First-principles data

Cr3Al4 in I4/mmm, No. 139 by AM05 => mean density of states in a window of roughly ±0.2 eV centred on EF 0.498 states/eV per atom, spin polarization near EF -14.56 %, largest on-site spin moment 1.920 Bohr magnetons
MnP-type WP(110) surface, 8.4 Å thick film by DFT (PBEsol) => mean density of states in a window of roughly ±0.2 eV centred on EF 0.599 states/eV per atom
CoCuSnBi(11-20) surface in P3m1, No. 156, 4.1 Å thick film by HSE12 (remark: doubtful) => mean density of states in a window of roughly ±0.2 eV centred on EF 0.297 states/eV per atom
Ag9Cu in P4/mmm, No. 123 by HSE03 => mean density of states in a window of roughly ±0.2 eV centred on EF 0.245 states/eV per atom
NiTa2S6 in C2/m, sheet, 1 layer by r2SCAN+D3(BJ) => mean density of states in a window of roughly ±0.2 eV centred on EF 0.133 states/eV per atom
Zr2RuZn(110) surface in P4/mmm, No. 123, 11.5 Å thick film by TASK => mean density of states in a window of roughly ±0.2 eV centred on EF 0.482 states/eV per atom
Pd2TeSe6 in P-31m, No. 162 by optPBE-vdW => mean density of states in a window of roughly ±0.2 eV centred on EF 0.447 states/eV per atom
V8AlGe2(001) surface in C2/m, No. 12, 16.8 Å thick film by HSE06 hybrid DFT => mean density of states in a window of roughly ±0.2 eV centred on EF 0.495 states/eV per atom
HfIr8(100) surface in I4/mmm, No. 139, 8.2 Å thick film by TASK => mean density of states in a window of roughly ±0.2 eV centred on EF 1.204 states/eV per atom
Zr6In2N(111) surface in Fm-3m, No. 225, 5.1 Å thick film by DFT (PBEsol) (remark: doubtful) => mean density of states in a window of roughly ±0.2 eV centred on EF 1.374 states/eV per atom
Sc2In3 in P4/m by HSE06 hybrid DFT => mean density of states in a window of roughly ±0.2 eV centred on EF 0.511 states/eV per atom
CaMnSb2 in P4/nmm, (101) surface, 4.0 Å film by HSE06 hybrid DFT (remark: not the ground state) => mean density of states in a window of roughly ±0.2 eV centred on EF 0.334 states/eV per atom, largest on-site spin moment 4.379 Bohr magnetons